Computed values

With DFT (r2SCAN), we obtain for Lu4O5 in C2 a density of 9.27 g/cm³, an energy above competing phases of 62 meV/atom and a cohesive energy of 7.01 eV/atom.
With DFT (r2SCAN), we obtain for YNiPt in No. 74 a bulk modulus of 155 GPa.
Calculations on Y2Mg4C3Se in P21/c with DFT (r2SCAN) yield a density of 3.43 g/cm³, an energy above competing phases of 62 meV/atom, a cohesive energy of 4.55 eV/atom and a states at Fermi level of 0.26 per eV per atom.
With DFT (r2SCAN), we obtain for SrLa3SbSe4 in No. 146 a volume of 29.5 Å³/atom.